DFT-HSE06 gives a Si dangling bond (backed by one Ge, one O and one Si) with Sb in place of the Si near the interface of SiO2 on Si0.5Ge0.5(001) strained to Si (z = 0.7 Å into Si₀.₅Ge₀.₅, with z = 0 at interface 2) (remark: one site in one model; this method missed its lab check) a Fermi contact coupling of 121Sb at the atom carrying the most spin, charge state -1 of -2.1 MHz.